{"compound": "Nb2CoB2", "space_group": "Immm", "method": "r²SCAN", "shear modulus G [GPa]": 189.2, "Young's modulus of elasticity [GPa]": 462}
{"compound": "Y3Ni2Zn2Si4", "space_group": "C2/m", "method": "r²SCAN", "shear modulus G [GPa]": 80, "Young's modulus of elasticity [GPa]": 194}